First-principles data

At the DFT (r2SCAN) level, the (110) facet of ZnNi2Mo in P4/mmm (11.1 Å thick) shows a mean NN distance of 2.489 angstrom, a film thickness measured between the outermost atomic centers of 9.594 angstrom and a minimum nearest-neighbour distance of 2.405 angstrom.

At the DFT (r2SCAN) level, the (110) surface of MgPtPdGe in F-43m (8.8 Å film) shows a mean NN distance of 2.589 angstrom, a film thickness measured between the outermost atomic centers of 6.937 angstrom and a minimum nearest-neighbour distance of 2.478 angstrom.

According to DFT-PBEsol, the (100) surface of Pt8Ni in I4/mmm (16.5 Å film) has a mean NN distance of 2.668 angstrom, a film thickness measured between the outermost atomic centers of 14.88 angstrom and a minimum nearest-neighbour distance of 2.601 angstrom.

According to DFT (r2SCAN), the (010) surface of Fe2P2O7 in C2/m (4.0 Å film) has a mean NN distance of 1.609 angstrom, a film thickness measured between the outermost atomic centers of 2.524 angstrom and a minimum nearest-neighbour distance of 1.520 angstrom.

At the DFT (r2SCAN) level, the (001) facet of orthorhombic PtSi in Pnma (11.8 Å thick) shows a mean NN distance of 2.402 angstrom, a film thickness measured between the outermost atomic centers of 10.92 angstrom and a minimum nearest-neighbour distance of 2.360 angstrom.

According to DFT-PBEsol, a (10-11)-oriented film of Sn4Cu2Ag (thickness ≈ 7 Å, indices referred to the ordered cell, Bi substituted for the outermost Sn) has a mean NN distance of 2.674 angstrom, a separation of the outermost nuclei along the surface normal of 6.498 angstrom and a minimum distance d_min from a substitution site to any atom in the rest of the slab of 2.777 angstrom.

According to DFT (r2SCAN), the (100) facet of GaPd2Ca2 in C2/c (14.3 Å thick) has a mean NN distance of 2.695 angstrom, a film thickness measured between the outermost atomic centers of 12.74 angstrom and a minimum nearest-neighbour distance of 2.483 angstrom.

According to DFT-PBEsol, a (100)-oriented film of Y2Ge3N4O3 (thickness ≈ 8 Å, indices referred to the ordered cell, Sb substituted for the outermost N) has a mean NN distance of 1.963 angstrom, a separation of the outermost nuclei along the surface normal of 8.529 angstrom and a minimum distance d_min from a substitution site to any atom in the rest of the slab of 2.596 angstrom.

According to DFT-PBEsol, the (100) surface of CaRhCoP2 in I-4m2 (7.8 Å film) has a mean NN distance of 2.326 angstrom, a film thickness measured between the outermost atomic centers of 6.540 angstrom and a minimum nearest-neighbour distance of 2.133 angstrom.

At the DFT (r2SCAN) level, the (10-10) facet of ReB2-type RuB2 in P63/mmc (10.0 Å thick) shows a mean NN distance of 1.917 angstrom, a film thickness measured between the outermost atomic centers of 8.151 angstrom and a minimum nearest-neighbour distance of 1.737 angstrom.

At the hybrid DFT (HSE06) level, the (110) surface of SrCaZnAs2 in Cmc21 (8.2 Å film) shows a mean NN distance of 2.637 angstrom, a film thickness measured between the outermost atomic centers of 7.846 angstrom and a minimum nearest-neighbour distance of 2.387 angstrom.

According to DFT (r2SCAN), the (001) facet of Sn2AuLi2 in I41/amd (19.6 Å thick) has a mean NN distance of 2.720 angstrom, a film thickness measured between the outermost atomic centers of 17.86 angstrom and a minimum nearest-neighbour distance of 2.680 angstrom.